Computed values

crystal  symmetry  case  method  remark  calculated band gap [eV]
EuZnSbF  P4/nmm  -  HSE06 hybrid DFT  doubtful  0.42
LaCu$_3$Ge$_2$ (lanthanum copper germanide)  P6$_3$/mmc  (10$\bar{1}$0) surface plane, film thickness 3.5 Å  r2SCAN meta-GGA  -  0.00
CsK2Br3  I4/mmm  -  HSE06 hybrid DFT  -  5.36
InAlBSb$_3$ (010) surface  Imm2  film thickness 4.2 Å  HSE06 hybrid DFT  -  1.11